Compound	Case	Method	Remark	⁶⁷Zn quadrupolar coupling constant CQ [MHz]	Voronoi atomic spin population ρ [electrons]
OZn	nitrogen atom occupying an oxygen lattice site (NO), charge +2, spin 1/2, about Cs symmetry, nucleus: Zn with 3 O at 1.95 to 1.96 Å and 1 N at 2.13 Å, 2.13 Å from the atom with the most spin, mean of 2 alike	PBEsol on HSE06 geometries	this charge is never the stable one	20.7	0.046